Simulation summary

At the transition-state theory on rev-vdW-DF2//r2SCAN+rVV10 level, bis(ethylcyclopentadienyl)ruthenium adsorbed on a full inhibitor layer of methanesulfonic acid (bound by MeSO3H + OH* → CH3SO3* + H2O; 3.4 per nm²) on a-SiO₂ with a surface OH coverage of 4.1 per nm² (1.45 nm² supercell, gas pressure 10 Pa) (remark: not checked against measurements; one patch of a glass that a learned potential made; the slab has a lower form; with estimated vibrations) shows a log10 of the equilibrium fractional coverage by the intact molecule, ignoring reactions (250 °C) of -8.6.
At the transition-state theory on HSE06-D3(BJ)//r2SCAN+rVV10 level, MoCl5 adsorbed on clean a-HfO₂ surface (1.19 nm² supercell, gas pressure 10 Pa) (remark: not checked against measurements; one patch of a glass that a learned potential made) shows a log10 of the equilibrium fractional coverage by the intact molecule, ignoring reactions (250 °C) of 0.0.
According to transition-state theory on r2SCAN+rVV10, tetrakis(dimethylamido)hafnium adsorbed on a full inhibitor layer of butanethiol (bound by BuSH + OH* → C4H9S* + H2O; 2.7 per nm²) on a-TiO₂ with a surface OH coverage of 4.1 per nm² (1.46 nm² supercell, gas pressure 10 Pa) (remark: not checked against measurements; one patch of a glass that a learned potential made; with estimated vibrations) has a log10 of the equilibrium fractional coverage by the intact molecule, ignoring reactions (250 °C) of -1.2.
According to transition-state theory on r2SCAN+rVV10, tetrakis(dimethylamido)hafnium adsorbed on a full inhibitor layer of aniline (bound by aniline → C6H6N* + ½ H2; 4.5 per nm²), less one molecule per cell, on pristine TiN(100) (1.78 nm² supercell, gas pressure 10 Pa) (remark: not checked against measurements; with estimated vibrations) has a log10 of the equilibrium fractional coverage by the intact molecule, ignoring reactions (250 °C) of -9.3.
According to transition-state theory on optB88-vdW//r2SCAN+rVV10, HfCl4 adsorbed on a full inhibitor layer of 1,2,4-triazole (bound by triazole → C2H3N3*; 3.8 per nm²) on clean ruthenium (0001) surface (1.57 nm² supercell, gas pressure 10 Pa) (remark: not checked against measurements; with estimated vibrations) has a log10 of the equilibrium fractional coverage by the intact molecule, ignoring reactions (250 °C) of 0.0.
At the transition-state theory on optB88-vdW//r2SCAN+rVV10 level, MoF6 adsorbed on a full inhibitor layer of acetylacetone (enol) (bound by Hacac → C5H7O2* + ½ H2; 2.7 per nm²) on clean tungsten (110) surface (1.48 nm² supercell, gas pressure 10 Pa) (remark: not checked against measurements; each molecule is taken to wait as the bound ion; it binds more strongly between the inhibitors; the adsorbed precursor is ionized, so this holds only at about one per cell; with estimated vibrations) shows a log10 of the equilibrium fractional coverage by the intact molecule, ignoring reactions (400 °C) of -2.0.
According to transition-state theory on rev-vdW-DF2//r2SCAN+rVV10, triethylaluminium adsorbed on a-Si₃N₄ slab terminated by NH₂ (4.3 nm⁻²) and NH (4.3 nm⁻²) (1.16 nm² supercell, gas pressure 10 Pa) (remark: not checked against measurements; one patch of a glass that a learned potential made; the slab has a lower form) has a log10 of the equilibrium fractional coverage by the intact molecule, ignoring reactions (250 °C) of -0.7.
At the transition-state theory on optB88-vdW//r2SCAN+rVV10 level, bis(ethylcyclopentadienyl)ruthenium adsorbed on a full inhibitor layer of acetic acid (bound by AcOH + OH* → C2H3O2* + H2O; 4.5 per nm²), less one molecule per cell, on hydroxylated monoclinic ZrO₂(-111) facet bearing 4.5 bridging OH groups per square nanometer (1.33 nm² supercell, gas pressure 10 Pa) (remark: not checked against measurements; with estimated vibrations) shows a log10 of the equilibrium fractional coverage by the intact molecule, ignoring reactions (250 °C) of -2.7.
At the transition-state theory on rev-vdW-DF2//r2SCAN+rVV10 level, dichlorobis(cyclopentadienyl)hafnium adsorbed on a full inhibitor layer of acetylacetone (enol) (bound by Hacac → C5H7O2* + ½ H2; 2.7 per nm²) on clean copper (111) surface (1.48 nm² supercell, gas pressure 10 Pa) (remark: not checked against measurements; the inhibitors move aside, over an unknown barrier; with estimated vibrations) shows a log10 of the equilibrium fractional coverage by the intact molecule, ignoring reactions (250 °C) of -8.2.
According to transition-state theory on optB88-vdW//r2SCAN+rVV10, bis(ethylbenzene)molybdenum adsorbed on a full inhibitor layer of aniline (bound by aniline → C6H6N* + ½ H2; 2.6 per nm²), less one molecule per cell, on clean molybdenum (110) surface (1.54 nm² supercell, gas pressure 10 Pa) (remark: not checked against measurements; a structure isn't fully relaxed; with estimated vibrations) has a log10 of the equilibrium fractional coverage by the intact molecule, ignoring reactions (250 °C) of -0.3.
According to transition-state theory on optB88-vdW//r2SCAN+rVV10, butanethiol adsorbed on θ-TaN(0001), with a full layer of NH in the places of the next N (0.89 nm² supercell, gas pressure 10 Pa) (remark: not checked against measurements; a structure isn't fully relaxed; its electronic state is in doubt) has a log10 of the equilibrium fractional coverage by the intact molecule, ignoring reactions (250 °C) of -7.2.
According to transition-state theory on HSE06-D3(BJ)//r2SCAN+rVV10, bis(cyclopentadienyl)ruthenium adsorbed on OH-covered wurtzite CoO(0001) (5.7 bridging OH/nm²) as a model for the native oxide on Co (1.40 nm² supercell, gas pressure 10 Pa) (remark: not checked against measurements) has a log10 of the equilibrium fractional coverage by the intact molecule, ignoring reactions (250 °C) of -5.7.